Calculated properties

Compound & Symmetry & System & Method & Typical nearest-neighbor distance d(W–W) [Å] & Typical separation of W from its nearest Ti neighbour [Å] & Typical separation of W from its nearest Si neighbour [Å] & Typical nearest-neighbor distance d(Ti–Ti) [Å] & Typical separation of Ti from its nearest Si neighbour [Å] & Typical nearest-neighbor distance d(Si–Si) [Å] \\
\hline
TiSi2 & Fddd & randomly placed W atoms on Ti sites, 2.9 per 100 lattice sites, or 9% of the Ti sites & DFT (PBEsol) & 4.45 & 3.17 & 2.54 & 3.17 & 2.53 & 2.51 \\